{"compound": "Al2 C1 S1", "space_group": "#164", "method": "HSE06 hybrid DFT", "calculated E_g [eV]": 3.40}
{"compound": "LiAu3Sn4", "space_group": "P63mc", "method": "r2SCAN meta-GGA", "calculated E_g [eV]": 0.00}